{"compound": "WPt3", "space_group": "C2/m", "system": "(10-1) facet", "method": "r2SCAN", "work function φ [eV]": 5.18}
{"compound": "GeSi2O6", "space_group": "C2", "system": "(001) facet", "method": "r2SCAN", "ionisation energy [eV]": 8.84}
{"compound": "RaHf3V8O24", "space_group": "P-1", "method": "r2SCAN+U", "shear modulus μ [GPa]": 38, "modulus of elasticity in tension [GPa]": 92}
{"compound": "NaMg2AlO4", "space_group": "Pmn21", "method": "HSE06", "computed minimum direct energy gap [eV]": 5.45, "ρ [g/cc]": 2.81, "E_hull (compound itself excluded from the hull) [meV per atom]": 59}
{"compound": "Cu3AsSeS3", "space_group": "Cm", "method": "r2SCAN", "B_0 [GPa]": 78}
{"compound": "Zn3Al3O8", "space_group": "R-3m", "method": "r2SCAN", "max. atomic moment [μB]": 0.16, "magnetization [T]": 0.09, "absolute spin polarisation at the Fermi level [%]": 100}
{"compound": "KLaTeO5", "space_group": "Pnma", "system": "(210) facet", "method": "r2SCAN", "ionisation energy [eV]": 5.91}
{"compound": "Rb3Rh2I9", "space_group": "R3m", "method": "HSE06", "computed bandgap [eV]": 1.74}
{"compound": "K3Bi2(PO4)3", "space_group": "C2/c", "method": "r2SCAN", "ρ [g/cc]": 4.79, "E_hull (compound itself excluded from the hull) [meV per atom]": -9, "E_coh [eV per atom]": 4.83}
{"compound": "RuOF2", "space_group": "P6/mmm", "method": "r2SCAN", "max. atomic moment [μB]": 0.56, "magnetization [T]": 0.00, "energy of the lowest non-ferromagnetic order relative to the ferromagnetic state [meV per magnetic atom]": -54}
{"compound": "Ge7V3O20", "space_group": "Cmmm", "system": "u: V 2", "method": "r2SCAN+U with 2 eV on V", "OER overpotential [V]": 0.55, "reaction Gibbs energy ΔG of the OH-to-O step [eV]": 1.78, "OH* binding free energy ΔG_OH [eV]": 0.63}
{"compound": "MgZn3Po4", "space_group": "P-43m", "method": "r2SCAN+rVV10", "shear modulus μ [GPa]": 16, "modulus of elasticity in tension [GPa]": 44}